rhombohedral LuNaS2 [R-3m, rhombohedral] was studied in revPBE+D3, where its E_form equals -1.96 eV per atom.
Fe2MnGa [Fm-3m] was studied in r2SCAN0, where its E_form equals -0.05 eV per atom.
orthorhombic BeSiN2 was studied in vdW-DF-cx, where its E_form equals -1.37 eV per atom.
Within r2SCANh, tetragonal zircon VBiO4 [I4_1/amd, tetragonal] is found to have an E_form of -2.10 eV per atom.
Within rVV10, pseudo-hollandite Cr5TlSe8 is found to have an E_form of -0.48 eV per atom.
orthorhombic Ca2Ge [Pnma, orthorhombic] was studied in revPBE+D3, where its E_form equals -0.70 eV per atom.
monoclinic W18O49 [P2/m, monoclinic] was studied in revPBE+D3, where its E_form equals -1.98 eV per atom. Experiment gives it a formation enthalpy of -13800 kJ/mol, or -2.13 eV/atom (monoclinic).
rock-salt LaSb [Fm-3m] was studied in r2SCAN meta-GGA, where its E_form equals -1.53 eV per atom. In experiments on it, the formation enthalpy is -70.8 kcal/mol (NaCl type).
LiBa4Ga5Se12 [P-421c] was studied in r2SCAN0, where its E_form equals -1.54 eV per atom.
pyrite-type NiS2 [Pa-3, cubic] was studied in revPBE, where its E_form equals -0.15 eV per atom. Measurements on it find a formation enthalpy of -131.4 kJ/mol, or -0.454 eV/atom (298 K).
Within PBE+D3, Th3P4-type La3Te4 is found to have an E_form of -1.64 eV per atom.
MnP-type NiSi [Pnma, orthorhombic] was studied in HSE06+D3, where its E_form equals -0.63 eV per atom. In the lab, it shows a formation enthalpy of -20.6 kcal/mol, or -0.447 eV/atom (298 K).